ZGP (ZnGeP2) in P-4m2, no. 115 / r²SCAN / average phonon frequency of the Zn atoms 162 1/cm / average phonon frequency of the Ge atoms 193 1/cm / average phonon frequency of the P atoms 312 1/cm
BaGd2Sc2O7 in P42/mnm / r²SCAN / average phonon frequency of the Ba atoms 102 1/cm / average phonon frequency of the Gd atoms 133 1/cm / average phonon frequency of the Sc atoms 307 1/cm / average phonon frequency of the O atoms 377 1/cm
Cu2HfTe3 in C2/m / r²SCAN / average phonon frequency of the Cu atoms 127 1/cm / average phonon frequency of the Hf atoms 110 1/cm / average phonon frequency of the Te atoms 118 1/cm
HfGeS in P4/nmm, no. 129 / r²SCAN / arithmetic mean of the phonon frequencies 196 1/cm / Debye temperature from the first moment of the phonon density of states 376 K / widest phononic band gap 0 1/cm / energy of zero-point lattice vibrations 36.4 meV/atom / constant-volume specific heat capacity at 298 K 0.243 J/(g K)
CaLaO2(O2) in Cm, no. 8 / r²SCAN / average phonon frequency of the Ca atoms 202 1/cm / average phonon frequency of the La atoms 139 1/cm / average phonon frequency of the O atoms 344 1/cm
palladium thiophosphate (Pd3P2S8) in P-3m1, no. 164 / r²SCAN+rVV10 / average phonon frequency of the Pd atoms 154 1/cm / average phonon frequency of the P atoms 402 1/cm / average phonon frequency of the S atoms 267 1/cm
η-W3Ni3C / r²SCAN / average phonon frequency of the W atoms 130 1/cm / average phonon frequency of the Ni atoms 237 1/cm / average phonon frequency of the C atoms 576 1/cm
MgV8O20 in Pm / r²SCAN+U+rVV10 / average phonon frequency of the Mg atoms 265 1/cm / average phonon frequency of the V atoms 363 1/cm / average phonon frequency of the O atoms 444 1/cm
LiGaV4O8 in I-4 / r²SCAN+U / average phonon frequency of the Li atoms 424 1/cm / average phonon frequency of the Ga atoms 242 1/cm / average phonon frequency of the V atoms 293 1/cm / average phonon frequency of the O atoms 470 1/cm
α-praseodymium metaborate / r²SCAN / average phonon frequency of the Pr atoms 144 1/cm / average phonon frequency of the B atoms 880 1/cm / average phonon frequency of the O atoms 538 1/cm
CsTmCdTe3 in Cmcm / r²SCAN+rVV10 / average phonon frequency of the Cs atoms 53 1/cm / average phonon frequency of the Tm atoms 85 1/cm / average phonon frequency of the Cd atoms 102 1/cm / average phonon frequency of the Te atoms 98 1/cm
Hg2ZnTe3 in Cc, no. 9 / r²SCAN+rVV10 / average phonon frequency of the Hg atoms 59 1/cm / average phonon frequency of the Zn atoms 135 1/cm / average phonon frequency of the Te atoms 112 1/cm
RbNF6 in R-3, no. 148 / r²SCAN / average phonon frequency of the Rb atoms 68 1/cm / average phonon frequency of the N atoms 572 1/cm / average phonon frequency of the F atoms 314 1/cm
lutetium nickelate perovskite in P2_1/c, no. 14 / r²SCAN+U / arithmetic mean of the phonon frequencies 347 1/cm / Debye temperature from the first moment of the phonon density of states 665 K / widest phononic band gap 0 1/cm / energy of zero-point lattice vibrations 64.5 meV/atom / constant-volume specific heat capacity at 298 K 0.344 J/(g K)
elpasolite Rb2NaAlF6 / r²SCAN / average phonon frequency of the Rb atoms 98 1/cm / average phonon frequency of the Na atoms 199 1/cm / average phonon frequency of the Al atoms 454 1/cm / average phonon frequency of the F atoms 291 1/cm
NaBC6H3F5 in P2_1, no. 4 / r²SCAN+rVV10 / average phonon frequency of the Na atoms 163 1/cm / average phonon frequency of the B atoms 670 1/cm / average phonon frequency of the C atoms 906 1/cm / average phonon frequency of the H atoms 1361 1/cm / average phonon frequency of the F atoms 361 1/cm
Sr5Sb3F in I4/mcm / r²SCAN+rVV10 / average phonon frequency of the Sr atoms 104 1/cm / average phonon frequency of the Sb atoms 93 1/cm / average phonon frequency of the F atoms 241 1/cm
YAgO3 in Pbcm, no. 57 / r²SCAN / average phonon frequency of the Ag atoms 207 1/cm / average phonon frequency of the Y atoms 163 1/cm / average phonon frequency of the O atoms 417 1/cm
Ba2La2ZnW2O12 in R-3 / r²SCAN / average phonon frequency of the Ba atoms 102 1/cm / average phonon frequency of the La atoms 124 1/cm / average phonon frequency of the Zn atoms 171 1/cm / average phonon frequency of the W atoms 192 1/cm / average phonon frequency of the O atoms 408 1/cm
Ag2HgGeTe3Se in Cm, no. 8 / r²SCAN+rVV10 / average phonon frequency of the Ag atoms 79 1/cm / average phonon frequency of the Hg atoms 54 1/cm / average phonon frequency of the Ge atoms 177 1/cm / average phonon frequency of the Te atoms 108 1/cm / average phonon frequency of the Se atoms 141 1/cm
SrFeF5 in C2/c, no. 15 / r²SCAN+U / average phonon frequency of the Sr atoms 145 1/cm / average phonon frequency of the Fe atoms 283 1/cm / average phonon frequency of the F atoms 266 1/cm
potassium beryllium oxalate (K2Be(C2O4)2) in Pnma, no. 62 / r²SCAN / average phonon frequency of the K atoms 125 1/cm / average phonon frequency of the Be atoms 711 1/cm / average phonon frequency of the C atoms 963 1/cm / average phonon frequency of the O atoms 513 1/cm
MnTaMoO6 in P4_2nm, no. 102 / r²SCAN+U / average phonon frequency of the Mn atoms 198 1/cm / average phonon frequency of the Ta atoms 157 1/cm / average phonon frequency of the Mo atoms 248 1/cm / average phonon frequency of the O atoms 436 1/cm
AgCuPdF6 in P4_2nm, no. 102 / r²SCAN / average phonon frequency of the Ag atoms 116 1/cm / average phonon frequency of the Cu atoms 238 1/cm / average phonon frequency of the Pd atoms 170 1/cm / average phonon frequency of the F atoms 247 1/cm